Calculations on the Si-O hydrolysis step in acidic wet etching of SiO₂ (modeled by the SiF₃-OSi(OH)₃ cluster) with aqueous H₃O⁺ (4 additional explicit water molecules, 1 M etchant, associative mechanism) with ωB97M-V/SMD//B3LYP-D4 (remark: this method missed its lab check; probably too high, as the hydronium must stay beside the bond) yield a largest free energy barrier at 25 °C measured from the reactants or any preceding minimum of 50.9 kJ mol⁻¹, a log10 of the Eyring rate constant per bond (s⁻¹) at 25 °C and 1 M etchant of 3.9 and an Eyring log(k2/M⁻¹ s⁻¹) per bond at 25 °C and infinite dilution of 3.9. With harmonic transition-state theory on rev-vdW-DF2, we obtain for the TaF₅* → TaF₄* + F* step on Al-terminated Al₃Ta(110) at a CH₃ precoverage of 7.2 nm⁻² (slab cell with a surface area of 1.4 nm²) (remark: this method missed its lab check on clean surfaces' barriers; an adsorbed state may be short-lived; the layer has a lower arrangement that the search missed; the saddle has no imaginary mode on a rigid slab; the layer rearranges into a lower form than its reference; may be too fast, as any rise to the separated fragments isn't counted) a log10(k1/s⁻¹), forward step, T = 200 °C of 9.5, a log10(k1/s⁻¹), forward step, T = 300 °C of 10.1 and a log10(k1/s⁻¹), forward step, T = 400 °C of 10.5. With RPBE//rev-vdW-DF2, we obtain for the Al(CH₃)₂Cl* → Al(CH₃)₂* + Cl* step on Al-terminated RuAl(100) at a PF₃ precoverage of 1.9 nm⁻² (slab cell with a surface area of 1.07 nm²) a saddle-point energy with respect to the gaseous reactant of -0.44 eV and a change in apparent activation energy relative to the clean surface, both measured from the gas phase of -0.03 eV. With LDA + Kubo-Greenwood on PBEsol geometries, we obtain for randomly placed Zr atoms on W sites in W (Im-3m) (12.0 per 100 lattice sites, atoms at rest, averaged over directions) (remark: spin-orbit coupling, which is left out, would probably raise it) a ρ0 of 14.9 μΩ-cm and a residual electrical resistivity normalized by defect concentration of 1.2 μΩ cm per % of sites. Calculations on the indium–tellurium complex (In(Si)–Te(Si)) in silicon (Si) (charge 0, spin 1/2, about C3v symmetry, nucleus: Si with 4 Si at 2.36 Å, 4.48 Å from the atom with the most spin, mean of 3 alike) with DD-PBE0 on HSE06 geometries (remark: the cell is far too small for this state) yield a spin-up minus spin-down electron count in the atom's Voronoi cell of 0.003 electrons. With DFT (PBEsol), we obtain for a 6-atom niobium nucleus on the clean ZrN(100) surface (lowest-energy isomer identified, without surface reaction) (remark: the same calculation in r2SCAN+rVV10 missed its lab check; the program warned about an electronic state) a cohesive energy per atom of the adsorbed cluster, including its bonding to the surface, vs. free atoms (positive = bound) of 6.40 eV. Calculations on a single Ni impurity atom in glassy SiOₓ with x = 1.75 (most stable site in each amorphous cell, cell-averaged) with DFT (r2SCAN) (remark: not checked against measurements; the glass is a bond-switching model) yield a (2+/1+) charge transition level above the VBM of 0.05 eV, a (1+/0) charge transition level above the VBM of 1.55 eV and a (0/1-) charge transition level above the VBM of 3.74 eV. Calculations on the etch step *OH + *OH → *O + H2O(g) (H2O forming from OH and a neighbouring OH; once the site has reacted with 2 HCl) on bare IrO2(110) (1.20 nm² cell) with RPBE//r2SCAN+rVV10 (remark: not checked against measurements; other bonds change too; the initial surface may have a lower form) yield a ΔEr to the separated products at the best site found of 1.77 eV. With PBEsol ΔSCF on HSE06 geometries, we obtain for an O atom (bonded to 1 H at 0.96 Å, 1 Si at 1.69 Å and 1 Hf at 2.40 Å; bonded to the added H; 1.0 Å into the amorphous SiO2 from the interface) at an O vacancy with added 2 H (charge +4; 0.5 Å into the amorphous SiO2 from the interface) in a stack of monoclinic HfO2(001) on amorphous SiO2 (remark: atoms' shifts narrowly missed their lab check; one small model of the interface; atoms move off their sites; the passivant doesn't stay bonded at the defect; includes this model's interface dipole) a ΔBE of O 1s (reference: mean line inside monoclinic HfO₂, defect absent) of 4.26 eV, an initial-state component of the O 1s CLS vs. the mean line in the interior of pristine m-HfO₂ of 2.69 eV and a final-state contribution to the O 1s core-level shift relative to the average line inside defect-free monoclinic HfO₂ of 1.57 eV. With r2SCAN + transition-state theory with a kT/h prefactor, we obtain for a regular O atom near the interface of Al2O3 on cation-terminated In0.5Ga0.5As(001) (1.5 Å into the amorphous Al2O3 from interface 2, the lower cation-terminated (001) face of In0.5Ga0.5As against Al2O3, total charge +1, reaction: H in a bond of the channel → H on the interface's O) (remark: one path at one site in one model; the bonds that change differ from those named; the products have a lower arrangement; not checked against measurements) a common logarithm of the zero-point-corrected back-reaction rate in s⁻¹ at 125 °C of -4.2 and a common logarithm of the zero-point-corrected back-reaction rate in s⁻¹ at 400 °C of 3.0. With RPBE on r2SCAN geometries, we obtain for interstitially incorporated Re in amorphous W₆₄B₂₀N₁₆ (seeded in the largest open-volume sites and relaxed, site-averaged) (remark: the same calculation in r2SCAN missed its lab check; a learned potential made the glass; other atoms move most in some hops; single hops understate the barrier to diffusion) a smallest single-jump activation barrier of 2.05 eV and a transition-state solution energy for the easiest hop, relative to bulk rhenium of 2.86 eV. Calculations on a Ga atom (neighbours O at 1.80, 1.80, 1.86 and 1.88 Å; nearest metal In at 2.91 Å; 2.94 Å from the defect) at an O vacancy (charge +2; the missing O was bonded to 1 In and 2 Ga; nearest metals Ga at 2.6 Å, In at 2.7 Å, In at 2.9 Å, Ga at 2.9 Å and Ga at 3.5 Å) in amorphous In-Ga oxide (In:Ga = 2:1) with HSE06 on r2SCAN geometries (remark: such values missed their lab check; a learned potential made the glass; includes a lasting rearrangement of the glass) yield a nuclear quadrupole coupling constant C_Q of ⁷¹Ga of 17.0 MHz and a ηQ of 0.42. Calculations on Ag on In's site in bixbyite In2O3 (Ia-3) (on the In site with 6 O neighbours at a mean 2.18 Å, net spin 0 μB at charge +2 and 1 μB at charge +1) with HISS + one-dimensional multiphonon theory with HSE06 coupling (remark: a lower electronic state was found; the host also self-traps holes; the repulsion is overstated; such values missed their lab check badly, and real capture can be far faster) yield a hole-capture cross section of the +1 charge state at 300 K, direct multiphonon process of 1.5e-21 cm². With DFT (r2SCAN), we obtain for an O atom (bonded to 1 In and 3 Zn; 3.37 Å from the defect) at an O vacancy holding two H (charge 0; as two H on metals; the missing O was bonded to 2 In and 1 Zn; nearest metals Zn at 1.8 Å, In at 1.9 Å, In at 2.4 Å, In at 3.1 Å and Zn at 3.6 Å) in a-InZnO (In:Zn = 1:2) (remark: not checked against measurements; a learned potential made the glass; with the core hole its sign may differ) an initial-state ΔBE(O 1s) vs. the O mean in the defect-free film of 0.39 eV and a change in the atom's initial-state O 1s binding energy on introducing the defect of -0.02 eV. With rev-vdW-DF2, we obtain for the elementary step C₂H₂* → CHC* + H* at the Co/Si-terminated (110) surface of CoSi₂ (remark: this method missed its lab check) an activation energy (Ea) relative to the adsorbed reactant state of 1.83 eV and a saddle-point energy with respect to the gaseous reactant of -0.82 eV. Calculations on a Si vacancy with added H near the interface of SiO2 on Si0.75Ge0.25(001) strained to Si (d_int = 0.9 Å (in Si₀.₇₅Ge₀.₂₅, from interface #1)) with hybrid DFT (HSE06) (remark: one site in one model; one charge is only metastable; the passivant doesn't stay bonded at the defect; the defect moves or rebonds away from this site; includes a wider rearrangement of the stack; this method missed its lab check) yield a trap energy ET − EV for the +1/0 transition, with respect to the Si₀.₇₅Ge₀.₂₅ valence band of -0.02 eV. Calculations on the reaction Sr* + 2 F* + TMEDA(g) → Sr vacancy + SrF2(TMEDA)(g) (TMEDA = tetramethylethylenediamine) at a top Sr atom (originally bonded to 7 F) on SrF₂(111) slab (1.29 nm² slab cell) with ωB97M-V//r2SCAN+rVV10 (remark: not checked against measurements) yield a ΔE_rxn per atom removed (overall reaction) of 5.33 eV. Calculations on gaseous BF(NH3) (name: amminefluoroboron) with G0W0@ωB97X-D3(BJ)//ωB97X-D3(BJ) yield an IE of occupied level 1, numbered from the top with degenerate levels merged of 9.8 eV, an IE of occupied level 2, numbered from the top with degenerate levels merged of 11.5 eV, an IE of occupied level 3, numbered from the top with degenerate levels merged of 16.8 eV and an IE of occupied level 4, numbered from the top with degenerate levels merged of 17.6 eV. With r2SCAN+rVV10, we obtain for a Cl atom (in Cl4Ta; bonded to Ta, and to Cu of the surface; one of 3 alike) of the adsorbed product of the step TaCl5 → TaCl4* + Cl* on pristine Cu(111) (surface coverage 1.14 nm⁻²) (remark: the product may have lower forms) a bonded Cl–Ta distance of 2.39 Å, an adsorbate–substrate bond distance d(Cl–Cu) of 2.47 Å and a z coordinate relative to the highest non-hydrogen atom of the slab without adsorbate of 2.5 Å. With DFT (r2SCAN), we obtain for an In atom (bonded to 5 O; 2.60 Å from the defect) at an O vacancy holding one H (charge -1; as H on metal; the missing O was bonded to 1 In, 1 Ga and 1 Zn; nearest metals Ga at 1.6 Å, In at 1.9 Å, Zn at 1.9 Å, Ga at 3.2 Å and In at 3.5 Å) in amorphous InGaZnO4 (cooled at 3 K/ps) (remark: such values missed their lab check, which had only other elements; a learned potential made the glass; metals trap two of the electrons, and in HSE06 such forms are almost never as stable as charge +1; includes a lasting rearrangement of the glass) a C_Q(¹¹⁵In) of 110 MHz and a ηQ of 0.44. With ωB97X-V, we obtain for the product complex for the gas-phase protonolysis reaction RuHF₄ + H₂ → RuH₂F₃ + HF (on the quartet potential energy surface) a Ru–F distance (bond broken in the reaction) of 2.25 Å, a MBO(Ru–F) for the bond broken during the reaction of 0.25, a H···H separation for the bond broken by the reaction of 2.78 Å, a Mayer index for the H–H bond that undergoes scission of 0.00, a Ru–H distance (bond formed in the reaction) of 1.66 Å and a Ru-H Mayer bond order (bond formed by the reaction) of 0.82. With RPBE on r2SCAN geometries, we obtain for interstitially incorporated Pd in amorphous Ti₃₇Al₂₇C₃₆ (seeded in the largest open-volume sites and relaxed, site-averaged) (remark: the same calculation in r2SCAN missed its lab check; a learned potential made the glass; an estimate, as the glass settled further at some sites; single hops understate the barrier to diffusion) a transition-state solution energy for the easiest hop, relative to bulk palladium of -0.17 eV. Calculations on a surface Mg atom (bonded to 5 O; 2.2 Å below the adsorbate-free surface's top heavy atom) beside intact adsorbed Mo(CO)6 on bare MgO(100) (coverage 0.71 per nm²) with r2SCAN on r2SCAN+rVV10 geometries (remark: a bond of the surface opens) yield a Bader atomic charge q(Mg) in the electronic ground state of 1.66 e and a final-state Bader charge of Mg, including the core-hole charge of 2.27 e. With PBEsol on r2SCAN geometries, we obtain for tantalum-site vanadium in tantalum monocarbide (TaC) (Fm3̄m, no. 225) (remark: not checked against measurements) a heat of solution of vanadium (references: bulk V and bulk Ta) of 0.56 eV.